Ga4NbO8 (space group C2/m) / derived from Berry phases for the Born charges (r²SCAN) / largest principal Born charge of Nb: 6.23 e